First-principles data

[G0W0@ωB97X-D3(BJ)//ωB97X-D3(BJ)] gaseous RhBr4, name: rhodium tetrabromide (remark: not checked against measurements): binding energy of occupied level 19 (counted from the highest, with levels of like energy grouped) = 14.0 eV, binding energy of occupied level 20 (counted from the highest, with levels of like energy grouped) = 24.1 eV, binding energy of occupied level 21 (counted from the highest, with levels of like energy grouped) = 24.4 eV, binding energy of occupied level 22 (counted from the highest, with levels of like energy grouped) = 24.7 eV
[r2SCAN+rVV10//rev-vdW-DF2] RuCl(ads) → Ru(ads) + Cl(ads) on mixed Al/Ru-terminated RuAl(110) (remark: this method puts whole depositions too far uphill; the slab's lower magnetic state isn't used): reaction energy (each species adsorbed separately) = 0.22 eV
[r2SCAN with HSE06 band edges] cubic ordered In₀.₂₅Al₀.₇₅As in #215, palladium at an interstitial site, ordered alloy, under the most favorable growth conditions for the defect, Δμ_Pd = -0.75 eV relative to the elemental phase (remark: a lower state may be missing; not checked against measurements): formation energy with Fermi level at valence band top (charge +1) = 1.38 eV, formation energy with Fermi level at valence band top (charge 0) = 1.57 eV, formation energy with Fermi level at valence band top (charge -2) = 6.51 eV, formation energy with Fermi level in mid gap = 1.57 eV
[HSE06 on r2SCAN geometries] amorphous phase of In-Ga-Zn-O with 2:1:1 cation stoichiometry, Zn atom (bonded to 4 O; to 3 O without the defect; 2.40 Å from the defect) at interstitial H (charge -1; as a hydroxyl; nearest metals Zn at 2.4 Å, Zn at 2.4 Å, Ga at 2.8 Å, In at 2.9 Å and Ga at 3.0 Å) (remark: such values missed their lab check; a learned potential made the glass; it may ionize in a larger cell; metals trap two of the electrons, and in HSE06 such forms are almost never as stable as charge +1; the sign means little, as η is near 1): quadrupole coupling C_Q of ⁶⁷Zn = 26.2 MHz
[RPBE//r2SCAN+rVV10] InF3(01-12), reaction In* + F* + CH3SH(g) → In(SCH3)* + HF(g) at a top In atom (originally bonded to 6 F), 1.17 nm² cell (remark: not checked against measurements): reaction energy of the ligand's uptake = -0.06 eV
[optB88-vdW//rev-vdW-DF2] *SiH₃N(CH₃)₂ decomposition to *N(CH₃)₂ + *SiH₃ over the Si-terminated (101̄2) facet of NbSi₂ already covered by 9.1 Cl adatoms per nm², 1.53 nm² surface supercell (remark: the same calculation in rev-vdW-DF2 missed its lab check on clean surfaces' barriers; the surface itself rearranges; an adsorbed state may be short-lived; the layer has a lower arrangement that the search missed; the layer rearranges into a higher form than its reference, and a lower one may exist; the search may have missed a lower arrangement of the layer; may include a further rebuilding of the surface): activation barrier from the adsorbed reactant = 1.50 eV
[r2SCAN+rVV10//rev-vdW-DF2] CH₃CH₂CHCH₂ adsorbed on the Rh (100) facet (remark: the same calculation in rev-vdW-DF2 missed its lab check on binding energies): harmonic free energy of adsorption at 10 Pa (200 °C) = -0.58 eV, harmonic free energy of adsorption at 10 Pa (300 °C) = -0.31 eV, harmonic free energy of adsorption at 10 Pa (400 °C) = -0.05 eV
[r2SCAN ΔSCF on r2SCAN+rVV10 geometries] bare MgO (100) substrate, B atom (bonded to 3 F, and to O of the surface) of intact adsorbed BF3, coverage = 0.71/nm2 (remark: its lab check passed, but had no case like this): core-level B 1s binding energy (from the vacuum level of the adsorbate-free surface, calibrated to one measured line) = 198.77 eV
[r2SCAN+rVV10] α-cristobalite SiO₂(101) slab bearing 4.9 single silanols (≡Si-OH) per square nanometer of surface, band of the C-C stretch of CH bonded to two C and Hf (the lower in wavenumber of 2 such; one mode per cell) at the reacting site after the step O-Hf(C5H5)(NMe2)2* → O-HfH(C5H5)(NMe2)* + MeN=CH2 (earlier: HfCp(NMe2)3 binds at O-H and loses NMe2 as HNMe2), 1.6 nm² supercell (remark: such values missed their lab check in r2SCAN+rVV10; the product may have lower forms): harmonic wavenumber = 1149 cm-1, harmonic wavenumber with D in place of H = 1089 cm-1
[rev-vdW-DF2 on r2SCAN+rVV10 geometries] one Zr adatom on free-standing monolayer 1T-PtSe₂ with one Pt vacancy (remark: not checked against measurements; may not be converged; the atom pulls one of the sheet's from its place; from below, a trap on the path costs more to leave; leaving the opening costs more): barrier to pass through the sheet from where it lands (from above) = 5.52 eV, barrier to pass through the sheet from where it lands (from below) = 0.77 eV
[HSE] greenockite (CdS), lithium at an interstitial site, chemical potentials referenced to the elemental phases (remark: a lower state may be missing; not checked against measurements): formation energy with Fermi level in mid gap = -1.45 eV, most stable charge with Fermi level in mid gap = 1 e, formation energy with Fermi level at valence band top (charge +1) = -2.56 eV
[HISS] BN in F-43m, Mn on B's site, net spin 1 μB at charge +1 and 2 μB at charge 0, in a metastable form at charge 0 (remark: a lower electronic state was found; such barriers missed their lab check, and real ones can be far lower): classical capture barrier from the configuration-coordinate curves (hole capture at charge 0) = 1.41 eV, Marcus capture barrier (hole capture at charge 0) = 1.12 eV
[PBEsol ΔSCF on r2SCAN+rVV10 geometries] bixbyite-phase In₂O₃(111) after hydroxylation, with 3.4 OH/nm² in bridging positions, surface In atom (bonded to 5 O, and to F of the adsorbate; 1.4 Å below the adsorbate-free surface's top heavy atom; one of 2 alike) beside reacted MoF6 (split into F5MoO (with O from the slab, on In) and F (on In)), coverage = 0.56/nm2 (remark: its lab check passed, but had no case like this; other products may be lower): core-level In 3d5/2 binding-energy shift (relative to the substrate's own line) = 0.48 eV
[r2SCAN-D4//ωB97X-D3(BJ)] gas-phase dissociative electron attachment e⁻ + GeMe3(NiPr2) → GeMe3 + NiPr2⁻ (remark: not checked against measurements): thermochemical threshold energy at 0 K = 2.13 eV
[r2SCAN+rVV10] tetragonal ordered AlSb₀.₅As₀.₅ in #115, silicon substitutional on antimony, alloy with ordered site occupancies: Bader charge of the Si atom (defect charge 0) = -2.15 e, Bader charge of the Si atom (defect charge -1) = -2.38 e
[PBEsol ΔSCF on r2SCAN+rVV10 geometries] bare wurtzite ZnO(10-10), surface Zn atom (bonded to 3 O, and to F of the adsorbate; level with the adsorbate-free surface's top heavy atom; Zn-O 1.93 to 2.08 Å, Zn-adsorbate F 1.94 Å) beside reacted HF (split into F (on Zn) and H (on O)), coverage 0.75 per nm² (remark: its lab check passed, but had no case like this; its calibration, in a metal, may not carry over; other products may be lower): core-level Zn 2p3/2 binding energy (from the vacuum level of the adsorbate-free surface, calibrated to one measured line) = 1026.76 eV